DFT results

CO on CO-precovered Rh(111) (precoverage 9.9 nm⁻²), 1.01 nm² of surface per periodic cell by rev-vdW-DF2 -> net adsorbate charge (Bader partitioning of the electron density) -0.01 e, change in work function due to adsorption -0.01 eV, largest harmonic frequency of the adsorbed species 2041 cm⁻¹